DFT results

Formula & Symmetry & Case & Theory & Remark & per-interstitial energy change if relaxed from the site found by a DFT search instead [eV] \\
\hline
orthorhombic NiSi & #62 & C atoms dispersed at random in the lattice interstices, 6.2 per 100 host lattice sites, initially placed at the site picked by a machine-learned interatomic potential & LDA on PBEsol geometries & the interstitials may not be on their most stable site; many defects may have changed form on relaxing; a cell changed shape, which a film might not allow & -0.07 \\